Simulation summary

DFT (r2SCAN) run on tetragonal CaCs₂F₄ [No. 139] finished: electron effective mass in the ab plane = 0.47 m0, effective mass of electrons along the crystallographic c axis = 0.55 m0
r2SCAN+rVV10 run on monoclinic PuPb₂Cl₈ [No. 12] finished: Cl 3p orbital occupancy per atom = 5.4, normalized first moment of the occupied Cl 3p projected density of states about the VBM = -1.78 eV
DFT (r2SCAN) run on hexagonal In₃CuPd₂Mg₃ [No. 189] finished: bare Drude plasma energy = 5.80 eV, minimum Drude plasma frequency over polarization directions = 5.69 eV, lowest plasmon energy = 12.23 eV, −ε′/ε″ (633 nm) = 1.3, solar absorptance of an opaque sample = 26 %, luminous transmittance T_lum for a 10 nm thin film = 30 %
DFT (r2SCAN) run on tetragonal GaIr₃V₂ [No. 123] finished: V 3d projected DOS at the Fermi level (states/eV per V atom) = 1.08, Ir 5d projected DOS at the Fermi level (states/eV per Ir atom) = 0.32, Ga 4s projected DOS at the Fermi level (states/eV per Ga atom) = 0.022, Ga 4p projected DOS at the Fermi level (states/eV per Ga atom) = 0.080
r2SCAN shifted to the HSE06 gap run on monoclinic Er₂Te₄O₁₁ [No. 15] (remark: 4f levels left out) finished: threshold energy for direct absorption of 1 per micrometer = 4.72 eV, calculated absorption onset energy minus bandgap = 0.10 eV, threshold energy for direct absorption of 10 per micrometer = 4.84 eV, absorption coefficient at 589 nm from direct transitions = 0.00 per μm, theoretical maximum power conversion efficiency of a 0.5 μm thick solar cell from direct absorption = 0.0 %
DFT (r2SCAN) run on tetragonal Mg₄CaGe₂ [No. 136] finished: NN Mg–Ge separation = 2.76 Å, NN Ca–Ge separation = 3.28 Å
DFT (r2SCAN) run on tetragonal MgPt₇Ge₂Bi₂ [No. 139] finished: width of the energy range where the principal components of Re ε differ in sign = 0.00 eV, average interband contribution to Im(ε) in the 800–2500 nm range = 52
DFT (r2SCAN) run on tetragonal Ga₃Zn₄PdCa₂ [No. 115] finished: Ga 4p orbital occupancy per atom = 3.3, E_F-referenced center of mass of the occupied Ga 4p partial DOS = -2.52 eV
DFT (r2SCAN) run on Y2Ir3AuGe4 [P-4m2] finished: electric field gradient V_zz at Y = 3.89 ×10²¹ V/m², (V_xx − V_yy)/V_zz at the Y site = 0.38
DFT (r2SCAN) run on hexagonal Sn₃Zn₆Ba₂ [No. 189] finished: D(E_F) = 0.24 per eV per atom
DFT (r2SCAN) run on tetragonal ZnCoZr₆ [No. 139] finished: NN Zr–Co separation = 2.85 Å, NN Zr–Zn separation = 2.85 Å, Zr–Zr nearest-neighbor distance = 3.18 Å
DFT (r2SCAN) run on tetragonal Ru₂Zr₃ [No. 123] finished: interband contribution to ε_2 at 0.5 eV = 76, interband contribution to ε_2 at 0.75 eV = 51, interband contribution to ε_2 at 1 eV = 38, interband contribution to ε_2 at 1.25 eV = 35, interband contribution to ε_2 at 1.5 eV = 27, interband contribution to ε_2 at 2 eV = 25
hybrid DFT (HSE06) run on rhombohedral PtMgO₃ [No. 161] finished: calculated E_gap = 2.82 eV
DFT (r2SCAN) run on cubic Pt₄GdLi [No. 216] finished: Re ε_r at 633 nm wavelength = -7.8, imaginary dielectric function ε_2(633 nm) = 23
DFT (r2SCAN) run on monoclinic CuLiKF₆ [No. 12] finished: K 3p orbital occupancy per atom = 6.0, normalized first moment of the occupied K 3p projected density of states about the VBM = -9.69 eV, Cu 3d orbital occupancy per atom = 8.6, normalized first moment of the occupied Cu 3d projected density of states about the VBM = -4.24 eV, F 2p orbital occupancy per atom = 5.6, normalized first moment of the occupied F 2p projected density of states about the VBM = -2.10 eV
DFT (r2SCAN) run on trigonal WTa₆Ti₂ [No. 164] finished: enthalpy of formation = 0.01 eV/atom